formula & symmetry & system & functional & remark & result \\
\hline
Ag2 I4 Zn1 & P-42m, tetragonal & - & PET-MAD-S 1.6 (machine-learned potential) & - & B0 17 GPa \\
O1 Ta6 & C2/m, monoclinic & (001)-plane biaxial strain: +1.2% & HSE06 & - & density of electronic states g(E) within roughly 0.2 eV on either side of the Fermi level 0.403 states/eV per atom; strain energy 4.732 meV atom⁻¹; ⟨σ∥⟩ (tension positive) 3.890 GPa \\
GaB4P4Sb & I-4 & - & HLE17 & - & computed bandgap 1.75 eV \\
MoNi3 & Pm-3n & - & LDA & doubtful: it includes the strain energy of another functional's geometry & relative energy vs. the I4/mmm polymorph 37.78 meV atom⁻¹ \\